Computed values

1. reaction Ru(C2H4)Cp(CO)2* → RuCp(CO)2* + C2H4* on Ru(10-15): RPBE//rev-vdW-DF2 (remark: this method puts whole depositions too far uphill) reaction energy with each species adsorbed separately -1.40 eV
2. bare Mo(110), reaction MoCp2H2 → C10H11Mo* + H* (by C-H scission; MoCp2H2 = bis(cyclopentadienyl)dihydridomolybdenum) at a full inhibitor layer of acetic acid (bound by AcOH → C2H3O* + O* + ½ H2; 3.9 per nm²), less one molecule per cell,, 1.54 nm² cell: optB88-vdW//r2SCAN+rVV10 (remark: not checked against measurements; a spectator ligand has slipped on or left its metal; no path to this product was searched; the inhibitors move aside, over an unknown barrier) reaction energy with the products still adsorbed, referenced to the separated reactants -1.24 eV
3. OH-covered a-SiO2 with 4.1 OH nm⁻², reaction O-H* + O-ZnMe* → (O)2Zn* + CH4 (later ligand exchange; following O-H* + ZnMe2 → O-ZnMe* + CH4; the grafted Zn is bonded to one O of the surface), surface supercell of 1.45 nm²: RPBE//r2SCAN+rVV10 (remark: not checked against measurements; may be largely strain; one patch of a glass that a learned potential made) ΔE_rxn (separated products) -0.23 eV, E_rxn, adsorbed final state, no desorption 0.01 eV, energy cost of desorbing the gaseous product from the surface -0.24 eV